PET-OMat-S (machine-learned potential) run on AlAgBa (space group P4/nmm) finished: bulk modulus B = 28 GPa